Within DFT (r2SCAN), Ca2(Se2O5)(SeO3) (P-1) (at a temperature of 600 K) is found to have a median free path of the heat carriers of 7.4 nm, a median group velocity of heat-carrying phonons of 2.1 km s⁻¹ and a median phonon lifetime (heat-carrying modes) of 3.0 ps. Within DFT (r2SCAN), SrGaSbO (P63mc) (at a temperature of 600 K) is found to have a median free path of the heat carriers of 15 nm, a median group velocity of heat-carrying phonons of 2.0 km s⁻¹ and a median phonon lifetime (heat-carrying modes) of 7.2 ps.